Calculated properties

Task: estimate the SevenNet-l3i5 (machine-learned potential) result for SrPbHfTiO$_{6}$ (#25).
Answer: modulus of rigidity (Hill average) 51.04 GPa, VRH-averaged elastic modulus E 134.3 GPa and largest normal-mode wavenumber at the simulation cell's Brillouin-zone center 757.3 1/cm

Q: What does PBEsol give for a neutral $\mathrm{Te_{Ga}}$ center in a sheet of GaTe (supercell of 36 atoms)?
A: The distance between the outermost atomic planes is 5.825 Å, the mean radial displacement of the defect's first coordination shell (positive outward) is 0.261 Å and the displacement d$_{max}$ of the most displaced host atom is 0.892 Å.

Q: What does HSE06 give for Li$_{3}$FeF$_{6}$ (#162)?
A: The computed largest energy gap near the Fermi level is 4.944 eV, the computed ε(lowest unoccupied) − ε(highest occupied) is 4.944 eV and the largest atomic spin magnetic moment is 4.342 Bohr magnetons.

Task: estimate the PBEsol result for Ca2SbCl (P3m1).
Answer: conduction-band effective mass 0.34 m₀

Q: What does PBEsol give for the Mn$_{3}$Ir(0001) surface (#194) (slab thickness = 8.0 Å) (remark: doubtful)?
A: The vacuum work function is 5.1 eV.

Task: estimate the SevenNet-l3i5 (machine-learned potential) result for BaMoAsPO8 (Cm).
Answer: compression modulus 54 GPa

Task: estimate the GFN1-xTB (tight binding) result for a neutral $\mathrm{V_{Mo}}$ center in MoSi$_{4}$C$_{5}$ (#156) (supercell of 40 atoms).
Answer: density of states N(E) averaged over approximately E$_{F}$ ± 0.4 eV 0.186 states/eV per atom

Q: What does PBEsol give for CoCu3 (Pm-3m) (remark: doubtful: it includes the strain energy of another functional's geometry)?
A: The ΔH$_{f}$ is 0.2 eV atom⁻¹.